MnCo (space group Pmma), at 8 GPa by HSE06 => density of states within about 0.2 eV of the Fermi energy 0.418 states/eV per atom, avg. Fermi velocity vF 5.854 10⁵ m/s
LaZn4Si3 (space group P4/mmm) by AM05 => density of states within about 0.2 eV of the Fermi energy 0.237 states/eV per atom
Y2Au3Zn (space group R-3m) by N12 => density of states within about 0.2 eV of the Fermi energy 0.667 states/eV per atom
CsCl-type IrAl, under biaxial strain of +1.5% in the (110) plane by r2SCAN-L => density of states within about 0.2 eV of the Fermi energy 0.322 states/eV per atom, strain energy per atom 7.145 meV per atom, half-trace of the in-plane stress tensor (compression negative) 5.719 GPa
MgAu2ZnAl (space group P3m1) by LDA => density of states within about 0.2 eV of the Fermi energy 0.232 states/eV per atom
PdPtAgAl (space group I4/mmm), on the lattice of PdPtAgGa by r2SCAN+SOC => density of states within about 0.2 eV of the Fermi energy 0.271 states/eV per atom
MgSc2Hf (space group P4/mmm) by HSE06 => density of states within about 0.2 eV of the Fermi energy 0.628 states/eV per atom, avg. Fermi velocity vF 3.265 10⁵ m/s
CaIn2SiGe (space group C2/m) by LDA => density of states within about 0.2 eV of the Fermi energy 0.151 states/eV per atom